Simulation summary

Formula; Space group; System; Functional; Remark; Result
MgLa2 (001) surface; Cmcm; film thickness 5.7 Å; vdW-DF; doubtful: it includes the strain energy of another functional's geometry; surface energy γ 0.8 J m⁻²
K3Ag3As2; R-3m; -; HSE06; -; "theoretical max. energy gap near E_F 1.663 eV; theoretical energy gap between occupied and unoccupied states 1.663 eV"